Calculated properties

- amorphous InGaZnO4 with 6.9 OH/nm², band of the O-H stretch of hydrogen-bonded OH bonded to two Zn (one mode per cell) at the reacting site before the step O-AlCl2* + H2O → O-AlCl(OH)* + HCl (earlier: AlCl3 monomer binds at O-H and loses Cl as HCl), cell area 1.2 nm²: rev-vdW-DF2 (remark: such values missed their lab check in r2SCAN+rVV10; one small patch, and a learned potential made the glass) harmonic wavenumber 3457 cm-1
- amorphous Ga-Zn-O with Ga:Zn = 1:1, Zn atom (bonded to 4 O at 1.94 to 2.02 Å) (the lower in coupling of 2 such), no defects, quench #5: r2SCAN with semicore states (remark: such values missed their lab check; a learned potential made the glass) quadrupole coupling C_Q of ⁶⁷Zn 17.7 MHz
- tetragonal rutile SnO2, nitrogen replacing oxygen neighboring zinc replacing tin (NO–ZnSn), charge +2, spin 1/2, about C1 symmetry, nucleus: Sn with 6 O at 2.03 to 2.21 Å, 3.06 Å from the atom with the most spin: DD-PBE0 on HSE06 geometries (remark: the isotropic part lacks core polarization) isotropic ¹¹⁹Sn hyperfine coupling a -239 MHz, axial ¹¹⁹Sn hyperfine coupling b (A∥ = a + 2b) -12.9 MHz
- rhombohedral GeTe (space group R3m), polar rhombohedral structure, in uniaxial strain normal to (10-10), lateral lattice held: r2SCAN meta-GGA (remark: not checked against measurements; the functionals may not fail in the same way) ideal strength in uniaxial strain (first peak of the true stress) 1.98 GPa, engineering tensile strain at the peak stress 3.0 %, ratio of the ideal strength to the longitudinal modulus 0.025
- zircon-type ZrSiO4, lanthanum replacing zirconium neighboring the oxygen vacancy (LaZr–VO), charge 0, spin 1/2, about Cs symmetry, nucleus: Si with 3 O at 1.61 to 1.62 Å, with the most spin: DD-PBE0 on HSE06 geometries (remark: this charge is never the stable one) net spin on the atom (in its Voronoi cell) 0.548 electrons
- CH3O adsorbed on Ru(0001) precovered with 1.9 chd per nm², 1.59 nm² cell, chd: 1,3-cyclohexadiene: r2SCAN+rVV10//rev-vdW-DF2 (remark: the same calculation in rev-vdW-DF2 missed its lab check on clean surfaces; the clean surface's cell may differ in width) change in adsorption energy from the clean surface (positive if weaker) 0.17 eV
- zinc-blende InP (space group F-43m), Cu on In's site, in the growth that favours it most, with chemical potentials relative to the elements of -0.07 eV for Cu and -0.49 eV for In: r2SCAN+rVV10 with HSE06 band edges (remark: not checked against measurements) formation energy with Fermi level at valence band top (charge -1) 2.25 eV, formation energy with Fermi level at valence band top (charge -2) 3.05 eV, formation energy with Fermi level in mid gap 1.55 eV
- amorphous SiO2 with a surface OH density of 4.1 nm⁻², reaction O-H* + O-Si(OH)3* → (O)2Si(OH)2* + H2O (condensation; following O-H* + SiCl4 → O-SiCl3* + HCl and then O-SiCl3* + H2O → O-SiCl2(OH)* + HCl and then O-SiCl2(OH)* + H2O → O-SiCl(OH)2* + HCl and then O-SiCl(OH)2* + H2O → O-Si(OH)3* + HCl; the grafted Si is bonded to one O of the surface), 1.45 nm² supercell: HSE06-D3(BJ)//r2SCAN+rVV10 with a ωB97M-V cluster correction (remark: not checked against measurements; one patch of a glass that a learned potential made) activation barrier (largest rise from a minimum to a saddle) 1.17 eV, reverse barrier (largest rise from a minimum to a saddle) 0.94 eV
- HCOOH* dissociation to COOH* and H* on Ir(111) with 1.9 preadsorbed methylcyclopentadienyl groups per nm², surface cell area 1.61 nm²: RPBE//rev-vdW-DF2 (remark: any barrier to entering the layer is left out) energy of the transition state relative to the gas-phase reactant 0.86 eV
- glassy Ta3N5, one He atom, at the minimum-energy site of one simulation cell, centre 2.53 Å from the closest atom of the guest-free glass, closest contact He···N = 2.57 Å: PBE0-D3(BJ) on r2SCAN+rVV10 geometries (remark: not checked against measurements; a learned potential made the glass) solution energy (from the free gas, negative if bound) 0.27 eV
- 4H-SiC (space group P6_3mc), antisite silicon on the carbon sublattice neighboring interstitial fluorine (Si_C–F_i), 4H polytype, charge +3, on the C site with 4 Si at 1.89 Å, atom: Si with 1 F at 1.72 Å, 1 C at 1.97 Å and 3 Si at 2.17 to 2.56 Å, part of the defect: HSE06 ΔSCF on r2SCAN geometries (remark: such values missed their lab check; the frozen core may make Si's shifts 10 to 20% too large) core-level Si 2p binding-energy shift (relative to the mean over Si's sites in the perfect crystal) 1.59 eV
- glassy Y2O3, one triplet O2 molecule, at one cell's bottleneck, in a ring of 4 Y and 4 O atoms, centred 1.74 Å from the nearest atom of the undisturbed glass, closest contact O to O 2.08 Å: PBE0-D3(BJ) on r2SCAN+rVV10 geometries (remark: not checked against measurements; a learned potential made the glass; the search can miss sites where the gas takes an electron or reacts; for the intact gas, which may also react with the glass; the gas is partly an ion, which semilocal DFT favours; some of the gas's spin passes to the glass; the barrier is only a lower bound for its path) barrier to permeation (highest point of the easiest path through the glass, relative to the free gas) 2.08 eV, barrier to diffusion (highest point of the easiest path through the glass, relative to the lowest site) 1.56 eV
- bare 2×2 adatom–rest-atom reconstructed (111) face of Si, Cl atom (bonded to Si of the surface) of reacted BCl3 (split into BCl2 (on Si) and Cl (on Si)), 0.65 nm⁻² coverage: PBEsol ΔSCF on r2SCAN+rVV10 geometries (remark: not checked against measurements; the real surface's full reconstruction is left out; other products may be lower) core-level Cl 2p3/2 binding-energy shift (relative to Cl bonded to B in gaseous BCl3) -2.88 eV
- monoclinic HfO2 (space group P21/c), S on O's site next to Ta on Hf's site, charge 0, spin 1/2, on the O site with 3 Hf at a mean 2.08 Å, about C1 symmetry, nucleus: S with 1 Ta at 2.32 Å, 2 Hf at 2.38 to 2.53 Å and 1 O at 2.66 Å, part of the defect, 2.32 Å from the atom with the most spin: r2SCAN on HSE06 geometries (remark: the sign means little, as η is near 1) quadrupole coupling eQVzz/h of ³³S -6.65 MHz
- wurtzite GaN with Zn on 8.33% of the cation sites and Si on 8.33% of the cation sites, (0001) film at -2% biaxial strain, one quasi-random Ga40Zn4Si4N48 cell, lowest unconstrained path found for polarization reversal in 48 formula units: r2SCAN+rVV10 volume per cation site (at the transition state) 22.16 Å³, c/a ratio (at the transition state) 1.719, theoretical band gap (at the transition state) 2.06 eV
- monoclinic As2Se3 (space group C2/m), beryllium replacing arsenic (BeAs), 4i site, CN = 6 (Se), d_avg = 2.68 Å, each μ equal to that of the pure element: r2SCAN+rVV10 with HSE06 band edges (remark: not checked against measurements) formation energy with Fermi level in mid gap -0.93 eV, most stable charge with Fermi level in mid gap -1 e
- AlAs (F-43m) with Si on 1.56% of the Al sites (3.4×10²⁰ cm⁻³), periodic array of neutral dopants, at the undoped r2SCAN lattice, no spin-orbit coupling: r2SCAN meta-GGA (remark: the same calculation in HSE06 missed its lab check) theoretical change in the band gap (undoped host with as many electrons in jellium) -0.005 eV, optical effective mass (undoped host with as many electrons in jellium) 0.376 m_e, unscreened plasma energy (undoped host with as many electrons in jellium) 1.12 eV
- the gas-phase dissociative electron attachment e⁻ + As(NEtMe)2(OH) → As(NEtMe)(OH)⁻ + NEtMe: r2SCAN-D4//ωB97X-D3(BJ) (remark: not checked against measurements) thermochemical threshold energy at 0 K 1.52 eV
- antiparallel bilayer of CdI2-type ZnBr2 on ZrS2 with its upper layer shifted 1/6 of the cell's long diagonal from AbC CbA stacking, stacking written bottom to top (capitals = anions), both layers on one strained lattice, AbC AcB at 1/3: r2SCAN+rVV10 (remark: not checked against measurements) energy relative to AbC AcB stacking 38.87 meV per unit cell, interlayer spacing between the facing atomic planes 3.473 Å, electrostatic potential step (vacuum above minus below) 99.5 mV
- cubic CdTe, phosphorus replacing tellurium neighboring phosphorus replacing tellurium (PTe–PTe), q = +1, C2v: r2SCAN meta-GGA bond length P-P (at the defect, 64-site cell, one k-point) 2.169 Å, net spin moment 1 μB
- rhombohedral Bi3SbTe6 (space group R-3m), tin replacing tellurium (SnTe), ordered alloy, 6c site with 3 Bi nearest neighbors at an average distance of 3.07 Å: DD-RSH-CAM (remark: a charge may not be stable; spin-orbit coupling matters here, and is left out; this method missed its lab check) transition level above valence band (+4/0) 0.11 eV, transition level below conduction band (+4/0) 0.45 eV
- amorphous In-Ga-O with In:Ga = 3:1, In atom (bonded to 6 O; 3.64 Å from the defect) at an O vacancy (charge +2; the missing O was bonded to 3 In and 1 Ga; nearest metals In at 2.1 Å, In at 2.2 Å, In at 2.6 Å, Ga at 2.6 Å and In at 3.6 Å): LAK on r2SCAN geometries (remark: such values missed their lab check, which had only other elements; a learned potential made the glass) quadrupole coupling C_Q of ¹¹⁵In 135 MHz
- amorphous phase of In-Ga-Zn-O with 1:1:2 cation stoichiometry, O atom (bonded to 2 In and 2 Zn; 3.30 Å from the defect) at interstitial H (charge +1; as a hydroxyl; nearest metals Ga at 2.5 Å, In at 2.7 Å, Zn at 2.7 Å, Zn at 2.7 Å and Zn at 2.9 Å): r2SCAN meta-GGA (remark: such values missed their lab check; a learned potential made the glass) quadrupole coupling C_Q of ¹⁷O -2.44 MHz, field-gradient asymmetry η 0.70
- amorphous HfO2 on amorphous In2O3, Hf atom (bonded to 6 O at 2.11 to 2.23 Å and 1 F at 2.11 Å; bonded to the added F; 5.2 Å into the amorphous HfO2 from the interface) at an O vacancy with added F (charge +1; 5.5 Å into the amorphous HfO2 from the interface) in a stack: PBEsol ΔSCF on HSE06 geometries (remark: atoms' shifts narrowly missed their lab check; one small model of the interface; the frozen core made Hf's shifts 21% too large in test molecules) core-level Hf 4f binding-energy shift (relative to the mean line inside the amorphous HfO2 without the defect) 0.67 eV, initial-state part of the Hf 4f shift (relative to the mean line inside the amorphous HfO2 without the defect) 0.70 eV, final-state (screening) part of the Hf 4f shift (relative to the mean line inside the amorphous HfO2 without the defect) -0.03 eV
- amorphous phase of In-Ga-Zn-O with 10:1:1 cation stoichiometry, O atom (bonded to 2 In and 1 Ga; 2.53 Å from the defect) at an O vacancy holding two H (charge 0; as two H on metals; the missing O was bonded to 2 Ga and 1 Zn; nearest metals Ga at 1.6 Å, Ga at 2.1 Å, Zn at 2.1 Å, Ga at 3.2 Å and In at 3.5 Å): r2SCAN meta-GGA (remark: not checked against measurements; a learned potential made the glass; includes a lasting rearrangement of the glass; with the core hole its sign may differ) initial-state O 1s binding-energy shift (relative to its element's mean in the defect-free film) -0.01 eV, initial-state O 1s binding-energy shift (relative to the same atom without the defect) -0.39 eV
- MoCl5/wz-ZnO(10-10) (clean), associative (non-dissociative) adsorption at 0.75 nm⁻²: ωB97M-V//r2SCAN+rVV10 (remark: not checked against measurements; a bond of the surface opens) adsorption energy (negative if bound) -3.91 eV
- Ge diffusion along the Cu(111)/Ti-terminated TiN(111) coincidence interface, 4:3 surface unit cells, twist angle 30°, in-plane strain in TiN of -2.4% and -2.4%: DFT (PBEsol) (remark: the same calculation in r2SCAN missed its lab check; an idealized interface) segregation energy from its most stable site in bulk Cu (negative if bound) -0.54 eV
- gaseous AlMe(hfac), name: (hexafluoroacetylacetonato)(methyl)aluminium: binary-encounter-Bethe (BEB) theory on G0W0 levels//ωB97X-D3(BJ) (remark: not checked against measurements) electron energy at the peak of the ionization cross section 97 eV
- interstitial H near the HfO2/In-terminated InAs(001) interface, 6.2 Å into the InAs from interface 1, the upper cation-terminated (001) face of InAs against HfO2, bonded to 1 As at charge +1, bonded to 1 In at charge -1, Fermi level at the VBM of InAs, against H2 molecules: r2SCAN meta-GGA (remark: one site in one model; not checked against measurements) formation energy (charge +1) 0.65 eV, formation energy (charge 0) 1.58 eV
- bilayer of α-In2Se3-type In2S3 (fourfold side down) on α-In2Se3-type In2S3 (fourfold side up) sliding from AcBbA BcCaB to AcBbA CaAbC stacking, biaxially strained by -2%, stacking written from the bottom layer up, anion sites capitalized: optB86b-vdW (remark: not checked against measurements) 2D elastic constant C11 of one layer 86.3 N/m, 2D elastic constant C12 of one layer 37.5 N/m
- Al2O3 film on the As-terminated In0.5Ga0.5As(001) substrate, As dangling bond (backed by one Al, one Ga and one In) (charge +1; 1.1 Å into the In0.5Ga0.5As from the interface; nearest its centre are As at 0.0 Å, Al at 2.5 Å and Ga at 2.5 Å) in a stack: PBEsol on HSE06 geometries (remark: atoms' shifts narrowly missed their lab check; one small model of the interface; the alloy is an ordered stand-in) initial-state O 1s binding-energy shift caused by the defect (mean over 2 atoms 3.6 Å from the defect's centre) 0.20 eV, initial-state As 3d binding-energy shift caused by the defect (one atom 3.8 Å from the defect's centre) 0.15 eV, initial-state O 1s binding-energy shift caused by the defect (one atom 3.9 Å from the defect's centre) 0.13 eV, initial-state Al 2p binding-energy shift caused by the defect (one atom 3.9 Å from the defect's centre) 0.03 eV, initial-state O 1s binding-energy shift caused by the defect (one atom 4.0 Å from the defect's centre) 0.26 eV, initial-state As 3d binding-energy shift caused by the defect (one atom 4.0 Å from the defect's centre) 0.16 eV
- bare Co(0001) surface, F atom (in CF; bonded to C) of reacted CF2 (split into CF (on Co) and F (on Co)), 1.19 nm⁻² coverage: RPBE ΔSCF on r2SCAN+rVV10 geometries (remark: its lab check passed, but had no case like this; other products may be lower) core-level F 1s binding energy (from the Fermi level, calibrated to one measured line) 685.95 eV